We ran ωB97M-V/SMD//B3LYP-D4 on HF-induced rupture of the Zn–O bond of Zn(OH)(H2O)2–OGa(OH)2(H2O) in aqueous medium (cluster representing an oxide of In, Ga, Zn or Sn, like IGZO or ITO) (plus 3 explicit H2O, etchant conc. 1 M, route beginning with attachment of the incoming group to the metal) (remark: this method missed its lab check; the metal has fewer neighbors than in many solids, so may react far more easily than its film; the metal may hold too few waters; ωB97M-V's barriers on metals are below measured ones; forms with a further bridge, which can be much lower, were left out) and found that its effective activation Gibbs energy at 25 °C (maximum rise above the lowest preceding minimum, reactants included) is 23.4 kJ mol⁻¹ and its per-bond log10 TST rate (rate in s⁻¹) for 1 M etchant at T = 25 °C is 8.7. We ran r2SCAN+rVV10 on the etch step *HfF4 + *O + HF(g) + HF(g) → *HfF4-F + *O-H + HF(g) (HF splitting its H-F bond over HfF4 and O, with a second HF as the proton's relay) on fluorinated monoclinic HfO2(-111) surface at a F coverage of 18.3 nm⁻² (seven-coordinate hafnium site, initial bond distances 1.96, 1.98, 2.22 Å to oxygen and 2.01, 2.05, 2.14, 2.34 Å to fluorine, 1.31 nm² cell) (remark: the surface is metastable, as it has a lower form) and found that its TS Bader partial charge on the reacting Hf atom is 2.84 e and its TS Bader partial charge on the reacting O atom is -1.34 e. We ran PBEsol on rescaled r2SCAN geometries on B trapped at a vacancy of Ti in TiAl (space group P4/mmm) (B next to 4 Ti and 8 Al) (remark: not checked against measurements; run without spin, though r2SCAN would give the crystal moments; it has a very soft mode at the vacancy, so its vibrations are rough) and found that its trapping energy of interstitial boron at the vacancy (positive if trapping is favourable, including r2SCAN zero-point energy) is 0.43 eV. We ran PBEsol on rescaled r2SCAN geometries on the H_{i} defect in Ti2CN (space group I41/amd, tetragonal) (1 bar H2 atmosphere, in the absence of compound formation) (remark: not checked against measurements) and found that its log10 of the hydrogen solubility (atoms per host atom) at 100 °C is -24.0, its log10 of the hydrogen solubility (atoms per host atom) at 400 °C is -14.8 and its log10 of the hydrogen solubility (atoms per host atom) at 800 °C is -10.6. We ran r2SCAN+rVV10 on iPrOH adsorbed on fluorinated α-Al2O3(0001), with 15.3 bridging F per nm² (undissociated, 0.73 molecules/nm²) and found that its energy cost of deforming the surface to its adsorbed geometry is 0.03 eV, its E(adsorbate in adsorbed geometry) − E(relaxed free adsorbate) is 0.00 eV, its interaction energy between the distorted adsorbate and distorted surface is -0.37 eV and its adsorption energy contribution from nonlocal vdW correlation is -0.22 eV. When an O atom (bonded to 2 Ga and 1 Zn; 2.65 Å from the defect) at interstitial H (charge -1; as a hydroxyl; nearest metals Ga at 2.5 Å, Zn at 2.6 Å, Zn at 2.6 Å, In at 2.6 Å and Zn at 2.7 Å) in amorphous oxide with a metal composition of In:Ga:Zn = 1:1:4 is calculated with HSE06 on r2SCAN geometries (remark: such values missed their lab check; a learned potential made the glass; it may ionize in a larger cell; metals trap two of the electrons, and in HSE06 such forms are almost never as stable as charge +1), the electric quadrupole coupling constant C_Q of the O-17 nucleus is 5.62 MHz. We ran HSE06 on r2SCAN geometries on a Ga atom (bonded to 4 O; 2.91 Å from the defect) at an O vacancy holding two H (charge +2; as one H on metal and a hydroxyl; the missing O was bonded to 1 In, 1 Ga and 2 Zn; nearest metals Ga at 1.9 Å, Zn at 2.0 Å, Zn at 2.2 Å, In at 3.1 Å and Ga at 3.5 Å) in amorphous In-Ga-Zn oxide (In:Ga:Zn = 1:3:6) (remark: such values missed their lab check; a learned potential made the glass) and found that its C_Q(⁷¹Ga) is -18.6 MHz. When the reaction Ta((CH3)3CN)(N(CH3)2)(NH3)* → Ta((CH3)3CN)(N(CH3)2)* + NH3* on N-terminated ε-TaN(10-11) is calculated with optB88-vdW//rev-vdW-DF2 (remark: the same calculation in rev-vdW-DF2 missed its lab check), the activation energy from the adsorbed reactant is 0.77 eV.